trigonal tellurium, point defect Ar_i, in the growth that favours it most, with chemical potentials relative to the elements of 0 eV for Ar by r2SCAN+rVV10 with HSE06 band edges (remark: an unsure finite-size correction; a lower state may be missing; not converged with the cell's size; not checked against measurements) → ΔE_f(q = 0) with the Fermi energy at the VBM 2.45 eV, ΔE_f(q = -2) with the Fermi energy at the VBM 4.09 eV, formation energy with the Fermi level at midgap 2.45 eV
ordered Mg0.125Zn0.875Se (F-43m), point defect Sn_Se, an ordered alloy, on the 16e site with 4 Zn neighbours at a mean 2.47 Å, in the growth that favours it most, with chemical potentials relative to the elements of 0 eV for Sn and -1.7 eV for Se by r2SCAN with HSE06 band edges (remark: not checked against measurements) → ΔE_f(q = +2) with the Fermi energy at the VBM 0.75 eV, ΔE_f(q = +1) with the Fermi energy at the VBM 1.18 eV, ΔE_f(q = 0) with the Fermi energy at the VBM 2.37 eV, ΔE_f(q = -2) with the Fermi energy at the VBM 6.43 eV, formation energy with the Fermi level at midgap 2.37 eV
Aurivillius-phase strontium bismuth tantalum oxide (Cmc21), point defect F_i, in the growth that favours it most, with chemical potentials relative to the elements of -3.27 eV for F by r2SCAN with HSE06 band edges (remark: a lower state may be missing; the guest may have taken a host atom's site; not checked against measurements) → ΔE_f(q = +4) with the Fermi energy at the VBM -2.31 eV, ΔE_f(q = +3) with the Fermi energy at the VBM -1.34 eV, ΔE_f(q = +1) with the Fermi energy at the VBM 0.63 eV
LiNbO3-type lithium metatantalate, point defect Fe_Ta, in the growth that favours it most, with chemical potentials relative to the elements of -2.65 eV for Fe and -8.51 eV for Ta by r2SCAN with HSE06 band edges (remark: an unsure finite-size correction; not checked against measurements) → ΔE_f(q = +5) with the Fermi energy at the VBM -2.16 eV
rhombohedral dibismuth tritelluride (R-3m), point defect Sn_Te, on the 6c site with 3 Bi + 2 Te neighbours at a mean 3.36 Å, with the pure elements as reservoirs by HSE06 (remark: a lower state may be missing; not checked against measurements) → ΔE_f(q = +4) with the Fermi energy at the VBM 0.22 eV, ΔE_f(q = -2) with the Fermi energy at the VBM 2.39 eV
rhombohedral Bi2Se3 (R-3m), vanadium (V, which isn't a vacancy) on Bi's site, in the growth that favours it most, with chemical potentials relative to the elements of -1.99 eV for V and -0.54 eV for Bi by r2SCAN+rVV10 with HSE06 band edges (remark: the defect may not keep this charge in a larger cell; not checked against measurements) → ΔE_f(q = +2) with the Fermi energy at the VBM 0.71 eV
HfO2 (Pca21), interstitial P, in the growth that favours it most, with chemical potentials relative to the elements of 0 eV for P by r2SCAN with HSE06 band edges (remark: a lower state may be missing; not checked against measurements) → ΔE_f(q = +2) with the Fermi energy at the VBM -0.07 eV
ordered Hf0.5Zr0.5O2 (Cmmm), point defect Gd_Zr, in the growth that favours it most, with chemical potentials relative to the elements of -7.92 eV for Gd and -9.04 eV for Zr by r2SCAN with HSE06 band edges (remark: the host itself is unstable; the chemical potentials are unsure; the guest's 4f shell is frozen; not checked against measurements) → ΔE_f(q = +1) with the Fermi energy at the VBM 2.20 eV
wurtzite InN (P63mc), Sr on In's site, with chemical potentials relative to the elements of -2.06 eV for Sr and 0 eV for In by r2SCAN with HSE06 band edges (remark: an unsure finite-size correction; not checked against measurements) → ΔE_f(q = 0) with the Fermi energy at the VBM 2.82 eV, ΔE_f(q = -1) with the Fermi energy at the VBM 3.38 eV, formation energy with the Fermi level at midgap 2.82 eV
YAG (yttrium aluminium garnet) (Ia-3d), point defect Sr_Y, in the growth that favours it most, with chemical potentials relative to the elements of -5.14 eV for Sr and -8.05 eV for Y by r2SCAN with HSE06 band edges (remark: not checked against measurements) → ΔE_f(q = -1) with the Fermi energy at the VBM 3.39 eV, formation energy with the Fermi level at midgap 0.26 eV
ordered Mg0.5Zn0.5O (Pmc21), point defect Ba_Zn, an ordered alloy, in the growth that favours it most, with chemical potentials relative to the elements of -4.66 eV for Ba and -2.18 eV for Zn by r2SCAN with HSE06 band edges + a polaron self-interaction correction (remark: the host itself is unstable; the chemical potentials are unsure; not converged with the cell's size; not checked against measurements) → ΔE_f(q = +1) with the Fermi energy at the VBM 1.33 eV
B-Nb2O5 (C2/c), K on Nb's site, in the growth that favours it most, with chemical potentials relative to the elements of -3.55 eV for K and -7.36 eV for Nb by r2SCAN with HSE06 band edges (remark: not converged with the cell's size; not checked against measurements) → ΔE_f(q = +4) with the Fermi energy at the VBM 0.87 eV, ΔE_f(q = +3) with the Fermi energy at the VBM 2.16 eV, ΔE_f(q = +2) with the Fermi energy at the VBM 3.91 eV, ΔE_f(q = +1) with the Fermi energy at the VBM 5.39 eV, ΔE_f(q = 0) with the Fermi energy at the VBM 6.63 eV, ΔE_f(q = -1) with the Fermi energy at the VBM 8.28 eV
Ga3AlP4 (P-43m), Re on Ga's site, an ordered alloy, in the growth that favours it most, with chemical potentials relative to the elements of -0.13 eV for Re and -0.39 eV for Ga by r2SCAN with HSE06 band edges (remark: not checked against measurements) → ΔE_f(q = +2) with the Fermi energy at the VBM 1.67 eV, ΔE_f(q = +1) with the Fermi energy at the VBM 1.79 eV, ΔE_f(q = 0) with the Fermi energy at the VBM 2.43 eV, ΔE_f(q = -1) with the Fermi energy at the VBM 4.31 eV, ΔE_f(q = -2) with the Fermi energy at the VBM 6.72 eV, ΔE_f(q = -3) with the Fermi energy at the VBM 9.55 eV
monoclinic diarsenic triselenide (P21/c), point defect O_i, in the growth that favours it most, with chemical potentials relative to the elements of -1.94 eV for O by r2SCAN+rVV10 with HSE06 band edges (remark: a lower state may be missing; the guest may have taken a host atom's site; not checked against measurements) → ΔE_f(q = +2) with the Fermi energy at the VBM 0.47 eV
GaAl3P4 (P-43m), Li on Ga's site, an ordered alloy, in the growth that favours it most, with chemical potentials relative to the elements of -1.19 eV for Li and -0.94 eV for Ga by r2SCAN with HSE06 band edges (remark: an unsure finite-size correction; not checked against measurements) → ΔE_f(q = +4) with the Fermi energy at the VBM 2.43 eV
ordered Ga0.875Al0.125As (F-43m), point defect W_i, an ordered alloy, in the growth that favours it most, with chemical potentials relative to the elements of 0 eV for W by r2SCAN with HSE06 band edges (remark: a lower state may be missing; not checked against measurements) → ΔE_f(q = +3) with the Fermi energy at the VBM 3.74 eV, ΔE_f(q = +2) with the Fermi energy at the VBM 3.69 eV, ΔE_f(q = +1) with the Fermi energy at the VBM 4.07 eV, ΔE_f(q = 0) with the Fermi energy at the VBM 4.91 eV, formation energy with the Fermi level at midgap 4.81 eV
ordered Mg0.75Cd0.25Te (P-43m), point defect B_Te, an ordered alloy, with the pure elements as reservoirs by HSE06 (remark: not checked against measurements) → ΔE_f(q = -1) with the Fermi energy at the VBM 7.49 eV, ΔE_f(q = -2) with the Fermi energy at the VBM 9.77 eV
zinc blende gallium monophosphide, point defect Bi_Ga, in the growth that favours it most, with chemical potentials relative to the elements of 0 eV for Bi and -1.05 eV for Ga by r2SCAN with HSE06 band edges (remark: not checked against measurements) → ΔE_f(q = +2) with the Fermi energy at the VBM 0.76 eV, ΔE_f(q = +1) with the Fermi energy at the VBM 1.13 eV, ΔE_f(q = 0) with the Fermi energy at the VBM 2.15 eV, ΔE_f(q = -1) with the Fermi energy at the VBM 4.51 eV, ΔE_f(q = -2) with the Fermi energy at the VBM 6.98 eV, ΔE_f(q = -3) with the Fermi energy at the VBM 9.77 eV